Simulation summary

Crystal & Symmetry & System & Functional & Remark & Result \\
\hline
Cd6Zn3HgSe2Te8 & Pm & - & PBEsol & - & mass per unit volume 6.024 g/cm^3; mean nearest-neighbor separation 2.683 angstrom; a-axis lattice constant 7.684 angstrom; unit cell dimension b 4.448 angstrom; lattice constant c 18.32 angstrom; conventional-cell β 98.01 deg \\
K$_{2}$Ca$_{2}$PAs & P4mm & $\mathrm{Ge_{As}}$, 1-in-4 replacement & WC & doubtful: it includes the strain energy of another functional's geometry & substitution energy E$_{sub}$ 2.41 eV \\
BaVO$_{3}$Cl & Pnma & $\mathrm{S_{Cl}}$, 1-in-8 replacement & r2SCAN & - & total spin moment per cell 1 μB \\
InGaWO$_{6}$ (100) & P-42$_{1}$m & thickness t = 7.0 Å & r2SCAN & doubtful: the cells may differ in a second way, such as a distortion that only some of them made, so their differences needn't come from the stated change & ionization potential (IP) 7.91 eV \\
ScPd$_{5}$Te & P4/mmm & $\mathrm{Se_{Te}}$, 1-in-4 replacement & MS-PBEl & doubtful: it includes the strain energy of another functional's geometry & substitution energy E$_{sub}$ 0.48 eV \\
Li4Y3LuPt4Ge4 & P-43m & - & r2SCAN & doubtful: the cell isn't fully relaxed & mean atomic volume 17.0 Å3/atom \\
ScZrInGa (110) & P4mm & thickness t = 8.7 Å & HSE06 & doubtful: it includes the strain energy of another functional's geometry & surface energy γ 1.24 J m⁻² \\
CaNiSi3 & I4mm & - & r2SCAN & - & a-axis lattice constant 4.060 angstrom; lattice constant c 9.667 angstrom \\
InYAl2N4 & P3m1 & under +3% of biaxial strain in the (0001) plane (on the ordered crystal's own axes) & PBEsol & - & a-axis lattice constant 3.472 angstrom; lattice constant c 10.61 angstrom \\
Pb$_{6}$S$_{4}$SeTe & Cm & - & LDA & - & calculated largest energy gap near the Fermi level 0.791 eV; calculated energy separation between the highest filled and lowest empty states 0.791 eV \\
La$_{2}$Pd$_{4}$GaAl$_{3}$ & C222 & neutral $\mathrm{H_{i}}$, supercell size: 30 atoms, reference: pure elements & HSE06 & doubtful: it includes the strain energy of another functional's geometry & E$_{form}$ -0.11 eV \\
Ba$_{3}$Cu$_{2}$O$_{6}$ (101) & I4/mmm & thickness t = 11.5 Å & r2SCAN & - & calculated band-gap energy 0.00 eV \\